DFT results

When MoCl5 adsorbed on a full inhibitor layer of CF3C2H4SH (bound by CF3C2H4SH → C3H4SF3* + ½ H2; 5.6 per nm²) on bare TiN(100) (1.78 nm² cell, gas at 10 Pa) is calculated with transition-state theory on optB88-vdW//r2SCAN+rVV10 (remark: not checked against measurements; with estimated vibrations), the log10 θeq of the intact molecule at 400 °C, neglecting reactions is -10.4.
We ran transition-state theory on optB88-vdW//r2SCAN+rVV10 on the reaction Ru(EtCp)(NC4H4) → C11H12NRu* + H* (by C-H scission; Ru(EtCp)(NC4H4) = (ethylcyclopentadienyl)(pyrrolyl)ruthenium) at a full inhibitor layer of butanethiol (bound by BuSH → C4H9S* + ½ H2; 6.1 per nm²) on clean Cu(111) surface (10 Pa gas pressure, 1.48 nm² cell) (remark: not checked against measurements; a surface atom is drawn up, over an unknown barrier; from a constrained structure, not a true saddle; with estimated vibrations) and found that its Ea(from adsorbed state, 250 °C) in the Arrhenius rate law is 4.26 eV, its decadic logarithm of the rate coefficient in s⁻¹ for reaction out of the adsorbed state at 250 °C is -27.4 and its log10 of the reaction probability at 250 °C is -41.0.